Formula & Space group & System & Method & Remark & Result \\
\hline
dimerized (100) face of Si$_{0.5}$Ge$_{0.5}$, each dimer carrying OH on its silicon atom and H on its germanium atom, with the OH groups zigzagging from side to side along the row & - & S atom (in F4S, which has no bond to the surface; bonded to 4 F) of reacted SF6 (split into F4S (with no bond to the surface) and 2 × F (on Si)), surface concentration Γ = 0.82 nm⁻² & PBEsol ΔSCF on r2SCAN+rVV10 geometries & not checked against measurements; one random arrangement of the alloy; other products may be lower; less sure, as electrons probably drifted into a level that the hole pulls down; a charge-transfer final state, so the main line may lie higher & core-level S 2p3/2 binding-energy shift (relative to S bonded to 6 F in gaseous SF6) -6.32 eV \\
tetragonal STO & I4/mcm & W-for-Ti substitution (W$_{Ti}$), charge +1, spin 1/2, about C1 symmetry, nucleus: Ti with 6 O at 1.89 to 2.00 Å, 3.92 Å from the atom with the most spin & PBEsol on HSE06 geometries & not checked against measurements; some of the distortion may be the host's own & quadrupole coupling eQVzz/h of ⁴⁷Ti 9.20 MHz \\
transition state of the gas-phase oxygen transfer Rh(MeCp) + N2O → RhO(MeCp) + N2 & - & singlet reaction channel & ωB97X-D3(BJ) & spin-contaminated & magnitude of the imaginary frequency 75 cm-1; Rh-N distance (additional bond between the two reactants) 2.02 Å; Rh-N Mayer bond order (additional bond between the two reactants) 0.56; total Hirshfeld charge on the first reactant's atoms 0.43 e; magnitude of the net spin population on the first reactant's atoms 0.74 \\
the gas-phase protolysis Al(CH3)2Cl + (CH3)2NNH2 → Al(CH3N(CH3)NH)(CH3)Cl + CH4 & - & - & transition-state theory with Eckart tunneling on PBE0-D3(BJ)//ωB97X-D3(BJ) & the same calculation in ωB97M-V missed its lab check on rates & log10 of the rate constant in cm³ molecule⁻¹ s⁻¹ (100 °C, high-pressure limit) -15.8; log10 of the rate constant in cm³ molecule⁻¹ s⁻¹ (200 °C, high-pressure limit) -15.8; log10 of the rate constant in cm³ molecule⁻¹ s⁻¹ (300 °C, high-pressure limit) -15.7; log10 of the rate constant in cm³ molecule⁻¹ s⁻¹ (400 °C, high-pressure limit) -15.6 \\
wurtzite GaN & P63mc & interstitial Cl, charge +1, no free-carrier scattering, 1e20 defects/cm³, 300 K, relaxation-time approximation & PBEsol (partly with r2SCAN force constants) + T-matrix and Boltzmann transport & the same calculation in r2SCAN missed its lab check on dopants that give free carriers; the defect's scattering is probably a little low & phonon frequency (below which 50% of the heat is carried) 2.8 THz; phonon mean free path (below which 50% of the heat is carried) 120 nm \\
gas-phase formation of SnH$_2$Cl$_2$ and HCl from SnHCl$_3$ and H$_2$ by protonolysis & - & - & PW6B95-D3(BJ)//ωB97X-D3(BJ) & the same calculation in ωB97M-V missed its lab check on activation energies & activation enthalpy at 298 K (from separated reactants, singlet path) 182.2 kJ/mol \\
monoclinic ZrO2 & P21/c & Au on Zr's site, net spin 0 μB at charge -1 and 1 μB at charge -2 & DD-r2SCAN & such values missed their lab check & relaxation energy (charge -1, from the geometry of charge -2) 1.36 eV; Huang Rhys factor (charge -1, from the geometry of charge -2) 27; effective phonon energy (charge -1, along the -1/-2 configuration coordinate) 45 meV; relaxation energy (charge -2, from the geometry of charge -1) 1.38 eV; Huang Rhys factor (charge -2, from the geometry of charge -1) 31; effective phonon energy (charge -2, along the -1/-2 configuration coordinate) 40 meV \\
Al$_{0.25}$Ga$_{0.75}$As/GaAs(001) with the Al$_{0.25}$Ga$_{0.75}$As coherently strained to the substrate & - & Al atom (bonded to 1 Ga at 2.41 Å and 3 As at 2.46 Å; bonded to the added Ga; 3.5 Å into the Al0.25Ga0.75As from the interface) at Ga on As's site (charge -1; spin moment 1 μB; 4.9 Å into the Al0.25Ga0.75As from the interface) in a stack & HSE06 ΔSCF & atoms' shifts narrowly missed their lab check; one small model of the interface; the alloy is an ordered stand-in; the mean of any spin-split line; not converged with the cell's size; the frozen core made Al's shifts 12% off in test molecules & core-level Al 2p binding-energy shift (relative to the mean line inside the Al0.25Ga0.75As without the defect) -1.08 eV \\